rVV10 gives a neutral Mg vacancy (V$_{\mathrm{Mg}}$) (site 4 of 7) in Mg$_{14}$NiSn (#38) (supercell size: 32 atoms, reference: pure elements) (remark: doubtful: it includes the strain energy of another functional's geometry) a formation energy of 0.8 eV.
PBEsol predicts that W substituting for Mo (site 2 of 4) in VMo7 (P4/mmm) (1 in 28) has a substitution energy E$_{sub}$ of 0.0 eV.
PBEsol+DMFT gives Mn-site Re (Re$_{\mathrm{Mn}}$) in SrMnP (#129) (1 out of 8) a maximum long-time d-shell magnetic moment in the paramagnetic phase of 2.445 μB and a largest instantaneous d-shell magnetic moment of 2.899 μB.
PBEsol predicts that the (010) surface plane of ordered Cd$_{0.25}$Zn$_{0.75}$S$_{0.75}$Se$_{0.25}$ (#8) (5.9 Å thin film) has a valence band maximum below the vacuum level of 6.1 eV.